Computed values

We ran DFT-r2SCAN on Ru solute at the Σ11 (332)/[1-10] symmetrical tilt grain boundary of bcc Mo (energetically preferred site, 0.93 nm² of boundary area per solute atom) and found that its nearest Mo neighbor distance of the Ru solute is 2.52 Å, its net atomic charge of the Ru solute (Bader) is -0.94 e and its site volume of the Ru solute from Voronoi tessellation is 15.3 Å3.